Simulation summary

According to r2SCAN, Cs2CrSe2 (cesium chromium selenide) (Ibam) has an atomic volume of 37 Å³ per atom.
According to RPBE against the same mixture, Ta11W3Pt2Se2 (P4mm) (compare: mixture) has an energy above the competing-phase mixture (RPBE) of 53 meV/atom.
At the r2SCAN+U level, K2Li3Mn3O8 (potassium lithium manganese oxide) (C2) shows a density ρ of 2.78 g/cm3.
According to r2SCAN+rVV10, BeSbF5 (P-1) has a calculated direct band gap of 5.71 eV.
According to r2SCAN, the V-Co-Cu compound VCo2Cu (Fm-3m) has an incompressibility of 193 GPa.
According to r2SCAN+rVV10, Cs2ZnRuC6N6 (Fm-3m) has a rigidity modulus of 10 GPa and a Young's modulus (Y) of 29 GPa.
According to r2SCAN+rVV10, CuCdO4H4 (P2_1) has a formation energy per atom of -1.0 eV/atom.
At the HSE06 level, HfLi2Cl4F2 (I4/mmm) shows a calculated direct band gap of 4.42 eV.
At the r2SCAN level, Ti4FeB6 (titanium iron boride) (Cmmm) shows a formation energy per atom of -0.9 eV/atom.
At the HSE06 level, niobium oxide trifluoride (NbOF3) (Imm2) shows a calculated E_gap of 5.2 eV.
At the HSE06 level, AuIrS2 (gold iridium sulfide) (R-3m) shows a calculated E_gap of 2.1 eV.
At the PBE level, LiSiON (Pca2_1) shows a density ρ of 2.69 g/cm3, a decomposition energy (negative if stable) of -18 meV/atom and an E_coh of 5.49 eV/atom.